Simulation summary

transition-state theory on rev-vdW-DF2//r²SCAN+rVV10 run on NH2/NH-terminated amorphous Si3N4 (4.3 NH2/nm², 4.3 NH/nm²), bis(dimethylamino)dimethylsilane adsorbed, cell footprint 1.16 nm² (remark: not checked against measurements; one patch of a glass that a learned potential made; the slab has a lower form) finished: Arrhenius activation energy of molecular desorption at 250 °C = 0.55 eV, log10 of the molecular desorption rate constant in s⁻¹ at 150 °C = 11.7, log10 of the molecular desorption rate constant in s⁻¹ at 250 °C = 12.9